Computed values

At the LDA level, La<sub>2</sub>YScO<sub>6</sub> [P-6m2] (remark: doubtful: it includes the strain energy of another functional's geometry) shows a ΔE<sub>f</sub> of -3.56 eV atom⁻¹.

At the GFN1-xTB (tight binding) level, InGa<sub>3</sub>N<sub>4</sub> [R3m] (+0.75% shear strain between [1-100] and [11-20]) shows a strain energy of 0.119 meV atom⁻¹ and a τ<sub>shear</sub> of 0.369 GPa.